First-principles data

PBE gives a sheet of MnBiScTe₄ a net moment of 0.7 μB/atom.